Q: What does HSE06 hybrid DFT give for an O vacancy with added F near the interface of monoclinic HfO2(001) on amorphous SiO2 (6.2 Å into the amorphous SiO2 from interface 1) (remark: one site in one model; includes a wider rearrangement of the stack; not checked against measurements)?
A: The passivation reaction energy (negative if exothermic) exchanging atoms with F2 molecules (Fermi level at mid-gap of monoclinic HfO2) is -2.53 eV and the passivation reaction energy (negative if exothermic) from HF, releasing 1/2 H2 (Fermi level at mid-gap of monoclinic HfO2) is 0.37 eV.

Q: What does HISS give for an As vacancy with added F near the interface of Al2O3 on cation-terminated In0.5Ga0.5As(001) (2.0 Å into the In0.5Ga0.5As from interface 1, the upper cation-terminated (001) face of In0.5Ga0.5As against Al2O3) (remark: one site in one model; includes a wider rearrangement of the stack; not checked against measurements)?
A: The ΔE(passivation) with F2 molecules as the source or sink of atoms, for εF at midgap in In0.5Ga0.5As (negative values exothermic) is -3.67 eV and the energy of passivation by HF with release of 1/2 H2 (exothermic if negative), Fermi level at mid-gap of In0.5Ga0.5As is -0.63 eV.

Task: estimate the HISS result for nitrogen on the oxygen site with added fluorine near the interface of a-SiO2 on a-InGaZnO4 (6.5 Å from interface 1 on the amorphous InGaZnO4 side) (remark: one site in one model; includes a wider rearrangement of the stack; an unsure charge correction; not checked against measurements).
Answer: E_reaction (passivation, F2 reservoir) at EF = E_midgap of amorphous InGaZnO4, negative for exothermic -2.20 eV and defect passivation energy using HF precursor, 1/2 H2 released, mid-gap Fermi level of amorphous InGaZnO4 (negative = energy released) 0.84 eV

Q: What does r²SCAN+rVV10 give for an O vacancy with added 2 F near the interface of amorphous Al2O3 on SnO(001) (1.1 Å from interface 1 on the amorphous Al2O3 side) (remark: one site in one model; not checked against measurements)?
A: The ΔE(passivation) with F2 molecules as the source or sink of atoms, for εF at midgap in SnO (negative values exothermic) is -11.27 eV and the passivation reaction energy (negative if exothermic) from 2 HF, releasing H2 (Fermi level at mid-gap of SnO) is -5.64 eV.